First-principles data

With DD-PBE0 on HSE06 geometries, we obtain for Cl on C's site in 4H-SiC (space group P63mc) (4H polytype, charge 0, spin 1/2, on the hexagonal site of C, about Cs symmetry, nucleus: C with 4 Si at 1.83 to 1.91 Å, 1.83 Å from the atom with the most spin, mean of 2 alike) an isotropic ¹³C hyperfine coupling a of 25.0 MHz, an axial ¹³C hyperfine coupling b (A∥ = a + 2b) of 2.39 MHz and a net spin on the atom (in its Voronoi cell) of 0.034 electrons.